DFT results

Al3C in R-3m, Ge substituting for Al (12-fold site), 1 in 21; DFT-PBEsol; density of electronic states g(E) within roughly 0.4 eV on either side of the Fermi level 0.229 states/eV per atom
AlB2P3 in No. 186, silicon substituting for boron (site 2 of 2), 1 of 16 replaced; DFT-PBEsol; density of electronic states g(E) within roughly 0.4 eV on either side of the Fermi level 0.157 states/eV per atom
Sc4AgZn2Al in No. 166, neutral scandium on the aluminum site, 32-atom simulation cell; DFT-PBEsol; density of electronic states g(E) within roughly 0.4 eV on either side of the Fermi level 0.980 states/eV per atom
Sr2Zn4AlSn3 in No. 21, indium substituting for zinc (site 2 of 3), 1 of 12 replaced; r2SCAN+rVV10; density of electronic states g(E) within roughly 0.4 eV on either side of the Fermi level 0.217 states/eV per atom
MnFe2Pt2Ni5 in P4/mmm; DFT-HSE06 (remark: doubtful: it relaxed to a cell whose proportions differ from the given one's by over 8%); density of electronic states g(E) within roughly 0.4 eV on either side of the Fermi level 0.379 states/eV per atom; near-EF spin polarization -42.43 %; largest on-site spin moment 4.077 μ_B
Ni3Fe in No. 194, ruthenium substituting for iron, 1 of 6 replaced; HSE12; density of electronic states g(E) within roughly 0.4 eV on either side of the Fermi level 0.123 states/eV per atom; near-EF spin polarization 42.09 %; net μ_spin per cell 34.01 μ_B; largest on-site spin moment 3.545 μ_B
La2Au3GaAl4 in C222, Lu substituting for La, 1 in 6; DFT-PBEsol; density of electronic states g(E) within roughly 0.4 eV on either side of the Fermi level 0.436 states/eV per atom
Y4HfN5 in I4/m, P substituting for N (next to 2 Hf and 4 Y), 1 in 15; DFT-r2SCAN; density of electronic states g(E) within roughly 0.4 eV on either side of the Fermi level 0.141 states/eV per atom